Computed values

rhombohedral Pb2Zn2STe3 in R3m / LDA / enthalpy of formation -0.2 eV per atom
orthorhombic hafnia (HfO2) in Pca2_1 / HSE06 / lattice parameter a 5.213 Å / b-axis lattice constant 5.004 Å / unit cell dimension c 5.031 Å / mass density 10.65 g cm⁻³ / average distance from each atom to its closest neighbor 2.052 Å [experiment: HfO2 (phase not stated): density 10.108 g/cm³ (X-ray diffraction)]